Simulation summary

* Li4NF (I41/a): DD-RSH-CAM calculated band-gap energy 4.84 eV
* monoclinic AlRbSTe (Cc, No. 9): HSEsol calculated band-gap energy 3.67 eV
* Bi-V: r2SCAN+rVV10 magnetization M 0.00 Bohr magnetons per atom
* trigonal Be₂C₂W (P3̄m1, No. 164): r²SCAN volume per atom 8.1 Å³ per atom
* hexagonal Ba₃IrN₃Si₃ (P6₃/m, No. 176): HSE06 calculated lowest direct bandgap 0.71 eV
* trigonal As₈B₁₈SeSi₃ (P321, No. 150): r2SCAN+rVV10 magnetization M 0.00 Bohr magnetons per atom
* monoclinic CoNa₂O₃ (C2/m, No. 12): r²SCAN maximum local magnetic moment 0.78 μ_B, saturation magnetization 0.00 T, ferromagnetic stabilization energy relative to the lowest competing magnetic order -3.1 meV per magnetic atom
* orthorhombic F₈SnV (Cmmm, No. 65): HSE06 calculated lowest direct bandgap 4.07 eV
* CsCdAlSe3 (P2221): r²SCAN mass density 4.73 g/cm3, energy relative to competing phases 27 meV per atom
* ZnVO3 (Cmcm): PBE+U calculated lowest direct bandgap 2.46 eV
* monoclinic Cr₂FeLiO₈ (C2/m, No. 12): r2SCAN+U volume per atom 11.9 Å³ per atom
* tetragonal GdMgTl₂ (P4/mmm, No. 123): r²SCAN magnetization M 0.00 Bohr magnetons per atom